HSE06 run on In on Si's site near the interface of amorphous SiO2 on amorphous InGaZnO4, 0.3 Å into the amorphous SiO2 from interface 2, at a site bonded to 4 O (remark: one site in one model) finished: net spin magnetic moment in charge state 0 = 1 μ_B, nearest-neighbor distance of the In atom, to O, charge state 0 = 1.943 Å, IAO charge on the indium atom (q = 0) = 1.31 e, maximum on-site spin moment from Hirshfeld partitioning, on O, charge state 0 = 0.79 μ_B